{"formula": "γ-FeLiO₂", "sg": "I4₁/amd, No. 141", "measured": "FeLiO2 (phase not stated): refractive index 2.14 (at 589 nm)", "xc": "r2SCAN+U shifted to the HSE06 gap", "n(0)": 2.17, "electronic contribution to the dielectric constant": 4.72, "refractive index at 589 nm": 2.28, "birefringence in the long-wavelength limit": 0.099, "birefringence value (Δn) at λ = 589 nm": 0.130, "Abbe number (ν_d)": 15}
{"formula": "KLiHfCl6", "sg": "P-31c", "xc": "r2SCAN+rVV10", "enthalpy of formation [eV atom⁻¹]": -2.23}
{"formula": "GaTlLi₂O₄", "sg": "I4̄2m, No. 121", "xc": "r2SCAN", "absolute value of eQV_zz/h at the oxygen nucleus [MHz]": 5.09, "maximum oxygen nuclear quadrupole resonance (NQR) frequency [MHz]": 1.36}
{"formula": "WMg₂CaO₆", "sg": "R3, No. 146", "xc": "r2SCAN", "B/G": 1.98, "compressional wave velocity [km/s]": 6.50, "transverse acoustic velocity [km/s]": 3.57, "v_m [km/s]": 3.98, "θ_Debye [K]": 525, "theoretical minimum κ_L [W m⁻¹ K⁻¹]": 1.5}
{"formula": "InEu₃O₆", "sg": "Cmc2₁, No. 36", "case": "Mössbauer signal from 151Eu nuclei", "xc": "r2SCAN", "mean isomer shift δ with respect to EuF₃ [mm/s]": 1.5}
{"formula": "PuLi₂F₈", "sg": "C2/m, No. 12", "xc": "r2SCAN", "enthalpy of formation [eV atom⁻¹]": -2.97}
{"formula": "monoclinic EuI₂", "xc": "r2SCAN+rVV10", "occupation n_5d per Eu atom": 1.3, "occupation n_4f per Eu atom": 7.0, "DOS-weighted average of E − E_VBM over occupied Eu 4f states [eV]": -0.09, "occupation n_5p per I atom": 5.3, "DOS-weighted average of E − E_VBM over occupied I 5p states [eV]": -3.68}
{"formula": "SrFeAlO4", "sg": "I-4", "xc": "r2SCAN+U", "hull distance [meV per atom]": 108, "calculated density [g/cm^3]": 3.72}
{"formula": "Sn₃Pt₁₂Ti", "sg": "P4/mmm, No. 123", "xc": "r2SCAN", "Drude plasma energy ħΩ_p [eV]": 2.04, "root-mean-square Fermi velocity [×10⁵ m/s]": 2.90, "product of resistivity and mean free path [×10⁻¹⁶ Ω m²]": 36.6, "lowest free-carrier plasma energy [eV]": 1.80, "plasma frequency along the direction where it is highest [eV]": 2.15, "ρ_0λ along the best axis [×10⁻¹⁶ Ω m²]": 33.2}
{"formula": "phosphophyllite (Zn₂Fe(PO₄)₂·4H₂O)", "xc": "r2SCAN+U shifted to the HSE06 gap", "direct absorption onset at α = 1 μm⁻¹ [eV]": 6.12, "calculated optical absorption onset relative to E_g [eV]": 2.45, "direct absorption onset at α = 10 μm⁻¹ [eV]": 6.76, "direct optical absorption coefficient α at λ = 589 nm [per μm]": 0.00, "theoretical maximum power conversion efficiency of a 0.5 μm thick solar cell from direct absorption [%]": 0.0}
{"formula": "GaAuV₆", "sg": "Pm3̄, No. 200", "xc": "r2SCAN", "occupation n_3d per V atom": 4.0, "band center ε_3d − E_F of occupied V states [eV]": -1.50, "occupation n_5d per Au atom": 9.4, "band center ε_5d − E_F of occupied Au states [eV]": -6.02, "occupation n_4s per Ga atom": 1.2, "band center ε_4s − E_F of occupied Ga states [eV]": -7.31}
{"formula": "Ba2HCl3", "sg": "Ibam", "xc": "r2SCAN+rVV10 shifted to the HSE06 gap", "direct absorption onset at α = 1 μm⁻¹ [eV]": 5.46, "calculated optical absorption onset relative to E_g [eV]": 0.23, "direct absorption onset at α = 10 μm⁻¹ [eV]": 5.74, "direct optical absorption coefficient α at λ = 589 nm [per μm]": 0.00, "theoretical maximum power conversion efficiency of a 0.5 μm thick solar cell from direct absorption [%]": 0.0}
{"formula": "CrK₃BrF₆", "sg": "Pbam, No. 55", "xc": "r2SCAN+U", "calculated min. direct gap [eV]": 1.10}
{"formula": "AgLiGeF₆", "sg": "P3̄1c, No. 163", "xc": "r2SCAN + SOC", "r²SCAN energy gap with spin-orbit interaction [eV]": 2.95}
{"formula": "Li2Ca3MgSi2N6", "sg": "C2/m", "xc": "r2SCAN", "hole effective mass along [010] [m_0]": 0.94, "hole effective mass m_h* at 29° to the [101] axis [m_0]": 1.8, "hole effective mass m_h* at 8° to the [101̄] axis [m_0]": 9.2}
{"formula": "Ni₃AsSe", "sg": "Pmc2₁, No. 26", "xc": "r2SCAN", "occupation n_3d per Ni atom": 8.8, "band center ε_3d − E_F of occupied Ni states [eV]": -2.17, "occupation n_4s per As atom": 1.7, "band center ε_4s − E_F of occupied As states [eV]": -12.38, "occupation n_4p per As atom": 3.7, "band center ε_4p − E_F of occupied As states [eV]": -4.93}
{"formula": "Al₂GeO₄", "sg": "Ama2, No. 40", "xc": "HSE06", "calculated min. direct gap [eV]": 5.43, "calculated energy gap including spin-orbit interaction [eV]": 5.32}
{"formula": "Ni₂TlS₂", "sg": "I4/mmm, No. 139", "xc": "r2SCAN", "occupation n_6s per Tl atom": 1.8, "band center ε_6s − E_F of occupied Tl states [eV]": -5.43, "occupation n_6p per Tl atom": 1.0, "occupation n_3d per Ni atom": 8.7, "band center ε_3d − E_F of occupied Ni states [eV]": -2.45, "occupation n_3p per S atom": 4.7}
{"formula": "Al₂Ag₄Ca", "sg": "I4/mmm, No. 139", "xc": "r2SCAN", "bulk modulus [GPa]": 87}
{"formula": "Al₃RhGd₂", "sg": "P6₃/mmc, No. 194", "xc": "r2SCAN", "mean atomic volume [Å³ per atom]": 19.5}
{"formula": "SnCrMnO₆", "sg": "P4₂nm, No. 102", "xc": "r2SCAN+U", "shortest Mn–O bond length [Å]": 1.89, "shortest Cr–O bond length [Å]": 1.90, "shortest Sn–O bond length [Å]": 2.03}
{"formula": "C₁₂H₁₄Cl₂I₄N₂Pb", "sg": "P2₁/c, No. 14", "xc": "r2SCAN+rVV10", "m_dh* [m_0]": 1.2, "effective density of states in the valence band at 300 K [per cm³]": 3.2e+19, "energy separation between the two highest valence bands [eV]": 0.31}
{"formula": "Zn₅Sr", "sg": "Pnma, No. 62", "xc": "r2SCAN", "hyperbolic window width [eV]": 0.00, "average imaginary part of the interband relative permittivity (800–2500 nm)": 37}
{"formula": "Cs4Ni3F10", "sg": "Cmce", "xc": "r2SCAN+U", "band gap pressure coefficient [meV/GPa]": 15.6, "calculated band-gap deformation potential dE_g/d ln V [eV]": -0.62, "calculated logarithmic volume derivative of the minimum direct bandgap [eV]": -0.71, "relative change in magnetic moment per unit volumetric strain, (dM/M)/(dV/V)": 0.00, "inverse volume compressibility [GPa]": 39.6}
{"formula": "Fe2GaSi", "sg": "Pm-3m", "xc": "r2SCAN", "stiffness matrix element C11 [GPa]": 374, "stiffness matrix element C12 [GPa]": 169, "stiffness matrix element C44 [GPa]": 144}
{"formula": "C₁₆H₁₆CdO₁₀S", "sg": "C2, No. 5", "xc": "r2SCAN+rVV10", "electron band mass [m_0]": 12.00}
{"formula": "Al₂ZnSe₂S₂", "sg": "C2, No. 5", "xc": "r2SCAN", "electron effective mass at 2° from the a axis [m_0]": 0.21, "electron effective mass at 2° from the normal to the ab plane [m_0]": 0.38, "effective electron mass in the b direction [m_0]": 0.45}
{"formula": "GaMnGd₃S₇", "sg": "P6₃, No. 173", "xc": "r2SCAN", "hull distance [meV per atom]": 1, "E_coh [eV atom⁻¹]": 5.08, "calculated density [g/cm^3]": 5.36}
{"formula": "Bi₂Na₂KRb₃", "sg": "P3m1, No. 156", "xc": "r2SCAN", "r2SCAN-calculated gap in the absence of spin-orbit effects [eV]": 0.35}
{"formula": "Sn₃Ba₂", "sg": "Cmce, No. 64", "xc": "r2SCAN", "occupation n_5p per Ba atom": 6.0, "band center ε_5p − E_F of occupied Ba states [eV]": -14.01, "occupation n_5s per Sn atom": 1.6, "band center ε_5s − E_F of occupied Sn states [eV]": -6.97, "occupation n_5p per Sn atom": 3.2, "band center ε_5p − E_F of occupied Sn states [eV]": -2.08}
{"formula": "MnBiFrCl₆", "sg": "P312, No. 149", "xc": "HSE06", "size of the largest magnetic moment inside any manganese atomic sphere [μB]": 4.51}
{"formula": "Ir₅Mg₂Si₃", "sg": "Cmc2₁, No. 36", "xc": "r2SCAN", "Drude plasma energy ħΩ_p [eV]": 2.48, "root-mean-square Fermi velocity [×10⁵ m/s]": 3.07, "product of resistivity and mean free path [×10⁻¹⁶ Ω m²]": 27.6, "lowest free-carrier plasma energy [eV]": 1.94, "plasma frequency along the direction where it is highest [eV]": 2.91, "ρ_0λ along the best axis [×10⁻¹⁶ Ω m²]": 22.3}